{"compound": "GaSiTe", "space_group": "R-3m, no. 166", "method": "MPB, on r²SCAN+rVV10 with the gap of HSE06", "minimum waveguide pitch (two guides, λ = 1550 nm) [nm]": 1131}
{"compound": "NiCoLaAs2 (100)", "space_group": "P4/nmm, no. 129", "system": "treated as non-magnetic", "method": "r²SCAN", "work function Φ [eV]": 3.9}
{"compound": "GaCuY2Ge2", "space_group": "Pmm2, no. 25", "method": "r²SCAN", "density ρ [g/cc]": 6.33, "energy relative to competing phases [meV/atom]": -4, "atomization energy per atom [eV atom⁻¹]": 4.56, "DOS at EF [per eV per atom]": 0.38}
{"compound": "TaRu2Ba3O9", "space_group": "P63/mmc, no. 194", "method": "r²SCAN", "lowest plasma frequency ωp along any direction [eV]": 0.67, "highest Drude plasma frequency along any direction [eV]": 0.80, "plasma frequency ωp along a [eV]": 0.80, "plasma frequency along the b axis [eV]": 0.80, "c-axis plasma energy ħω_p [eV]": 0.67, "rms group velocity of electrons at the Fermi energy [10⁵ m/s]": 1.14}
{"compound": "MgCu2GeSe4", "space_group": "I-42m, no. 121", "method": "r²SCAN's bands fitted to HSE06's (with spin-orbit coupling)", "electronic band gap used (HSE06 hybrid functional, spin-orbit effects included) [eV]": 1.15}
{"compound": "MoVFeO7", "space_group": "P-1, no. 2", "method": "r²SCANh", "magnetization M [Bohr magnetons per atom]": 0.0}
{"compound": "Pd4CaSi3", "space_group": "P4/mmm, no. 123", "method": "r²SCAN", "atomic volume [Å3/atom]": 17}
{"compound": "Ba3MoO6", "space_group": "Fm-3m", "method": "r²SCAN with the gap of HSE06, with independent particles", "largest principal refractive index at 450 nm": 2.26}